Computed values

Calculations on orthorhombic TiNbB2 [Amm2] with anisotropic Eliashberg theory in r2SCAN yield an anisotropic Eliashberg Tc with the r2SCAN functional (incl. SOC correction, if any) of 0.1 K.